DFT results

| Crystal | Symmetry | System | Method | Remark | Result |
|---|---|---|---|---|---|
| single Bi atom on defective monolayer h-BN (free-standing, single B vacancy) | - | - | RPBE on r²SCAN+rVV10 geometries | the same calculation in r2SCAN+rVV10 missed its lab check | binding energy (at its deepest site, against the free atom, positive if bound) 6.69 eV; energy relative to an adatom on the pristine sheet (at its deepest site) -6.80 eV |
| As dangling bond with mixed Al/Ga/In back bonds (one of each) near the As-terminated In0.5Ga0.5As(001)/Al2O3 interface | - | 1.1 Å into the In0.5Ga0.5As from interface 1, the upper As-terminated (001) face of In0.5Ga0.5As against Al2O3 | TASK | one site in one model; the same calculation in HSE06 failed its lab check on Si and SiC | effective correlation energy U (charge 0) -0.02 eV |
| molybdenum monophosphide | P-6m2 | free-standing (0001) slab, 0.8 nm thick,, 5 atomic layers, both faces Mo-terminated, with 5.5 Cl atoms/nm² adsorbed in an ordered layer on the top face, 300 K, current along [1-100] | r2SCAN | not checked against measurements; the adsorbed atoms are so close that they probably repel and overlap; for the clean film: magnetic here, unlike the bulk, perhaps spuriously; for the clean film: functionals differ widely on its moments | ratio to the clean film's ballistic conductance (along the same crystal direction) 0.961 |
| LaPt | Cmcm | - | TASK | not checked against measurements | product ρλ of resistivity and mean free path (constant mean free path, along a) 11.2 ×10⁻¹⁶ Ω m²; product ρλ of resistivity and mean free path (constant mean free path, along b) 15.0 ×10⁻¹⁶ Ω m²; product ρλ of resistivity and mean free path (constant mean free path, along c) 8.46 ×10⁻¹⁶ Ω m²; product ρλ of resistivity and mean free path (constant mean free path, averaged over directions) 11.0 ×10⁻¹⁶ Ω m² |
| amorphous InGaZnO4 generated with a cooling rate of 3 K/ps | - | O atom (bonded to 1 In, 1 Ga and 1 Zn; 3.17 Å from the defect) at an O vacancy holding one H (charge +1; as H on metal; the missing O was bonded to 2 In, 1 Ga and 1 Zn; nearest metals In at 2.1 Å, Zn at 2.2 Å, Ga at 2.2 Å, In at 2.8 Å and Ga at 3.3 Å) | LAK on r²SCAN geometries | such values missed their lab check; a learned potential made the glass; includes a lasting rearrangement of the glass | quadrupole coupling C_Q of ¹⁷O 4.57 MHz |
| cubic indium sesquioxide | - | V_In center, charge +2, spin 3/2, on the In site with 6 O at a mean 2.19 Å, about C2 symmetry, nucleus: In with 6 O at 2.10 to 2.27 Å, 2.27 Å from the atom with the most spin, mean of 2 alike | PBEsol on HSE06 geometries | a lower, rearranged state exists; the state is in doubt; the ground state is unsure; not a gapped ground state in this method; the isotropic part lacks core polarization | isotropic ¹¹⁵In hyperfine coupling a -45.5 MHz; axial ¹¹⁵In hyperfine coupling b (A∥ = a + 2b) -0.42 MHz |
| SiBr(CH3)3/W(110) | - | - | rev-vdW-DF2 | - | zero-point energy change on adsorption 0 eV; net Bader charge on the adsorbate 0.00 e; work function change on adsorption (one adsorbate per 1.14 nm²) -1.19 eV; highest harmonic wavenumber of the adsorbate 3034 cm-1 |
| anatase (titanium(IV) oxide) | - | La_Ti center | r²SCAN with HSE06 band edges | less sure for a partly filled d or f shell; the host's gap is unsure; this method missed its lab check | transition level above valence band (+3/-1) 1.07 eV; transition level below conduction band (+3/-1) 2.56 eV |
| HCOOH adsorbed on the hydroxylated (-111) surface of monoclinic HfO2 carrying 2.3 terminal OH, 2.3 bridging OH and 2.3 H2O per nm² | - | coverage 0.76 per nm², intact | RPBE-D3//r²SCAN+rVV10 | not checked against measurements; at best metastable, as a reacted form is lower in r2SCAN+rVV10 | adsorption energy (negative if bound) -0.87 eV |
| single interstitial Li atom in a-InGaZnO4 | - | charge +1, Fermi level at mid-gap, mean over cells' lowest sites | r²SCAN+rVV10 on r²SCAN geometries | not checked against measurements; a learned potential made the glass | solution energy (against bulk Li) -3.55 eV; solution energy (against a free Li atom) -5.17 eV |
| gas-phase dissociation ZnMe(SiMe3)⁺ → ZnMe⁺ + SiMe3 | - | - | ωB97M-V//ωB97X-D3(BJ) | not checked against measurements | dissociation energy at 0 K 2.48 eV |
| interstitial F at the Σ5 (310)[001] symmetric tilt grain boundary in fluorite CoSi2 | - | 1.12 solute atoms per nm² | RPBE | not checked against measurements; a lower structure may exist | segregation energy from the same sort of site in bulk CoSi2 (negative if bound) (most stable site) -2.45 eV |